Computed values

Compound & System & Theory & Remark & Bond dissociation energy at 0 K [eV] \\
\hline
gas-phase dissociation LaEt3 → LaEt2 + C2H5 & - & PBE0-D3(BJ)//ωB97X-D3(BJ) & not checked against measurements & 2.61 \\
gas-phase dissociation Hf(NHMe)(NMe2)3 → Hf(NHMe)(NMe2)2 + NMe2 & - & B2GP-PLYP-D3(BJ)//ωB97X-D3(BJ) & not checked against measurements & 4.16 \\
gas-phase dissociation Y(NH2)(NMe2)2 → Y(NMe2)2 + NH2 & - & B2GP-PLYP-D3(BJ)//ωB97X-D3(BJ) & not checked against measurements & 4.11 \\
the gas-phase dissociation ScCp2(SH) → ScCp2 + SH & - & r2SCAN-D4//ωB97X-D3(BJ) & not checked against measurements & 3.83 \\
gas-phase dissociation SrCp2 → SrCp + Cp & - & CCSD(T)//ωB97X-D3(BJ) & not checked against measurements & 3.86 \\
gas-phase dissociation La(NH2)(OEt)2 → La(NH2)(OEt) + OEt & - & r2SCAN-D4//ωB97X-D3(BJ) & not checked against measurements; a structure keeps a stray imaginary mode & 4.42 \\
gas-phase dissociation AsMe2(NiPr2) → AsMe(NiPr2) + CH3 & - & B2GP-PLYP-D3(BJ)//ωB97X-D3(BJ) & not checked against measurements & 2.54 \\
gas-phase dissociation GeF(hmds) → Ge(hmds) + F & hmds: bis(trimethylsilyl)amido & PBE0-D3(BJ)//ωB97X-D3(BJ) & not checked against measurements & 5.39 \\
gas-phase dissociation La(NH2)(OiPr)2 → La(NH2)(OiPr) + OiPr & - & r2SCAN-D4//ωB97X-D3(BJ) & not checked against measurements & 4.51 \\
gas-phase dissociation ZrPh(OMe)3 → Zr(OMe)3 + Ph & - & PBE0-D3(BJ)//ωB97X-D3(BJ) & not checked against measurements & 3.40 \\
gas-phase dissociation Hf(NMe2)(OH)3 → Hf(OH)3 + NMe2 & - & CCSD(T)//ωB97X-D3(BJ) & not checked against measurements & 3.99 \\
gas-phase dissociation CrCp(CO)(NO) → CrCp(CO) + NO & - & r2SCAN-D4//ωB97X-D3(BJ) & not checked against measurements & 2.45 \\